Calculated properties

Compound & Case & Functional & Remark & ¹⁷O C_Q [MHz] & Quadrupolar asymmetry \\
\hline
a-InGaZnO (In:Ga:Zn = 2:1:1) & O atom (bonded to 3 In and 1 Ga at 1.84 to 2.36 Å), quenched structure 8, no defects & r2SCAN & such values missed their lab check; a learned potential made the glass & -2.05 & 0.61 \\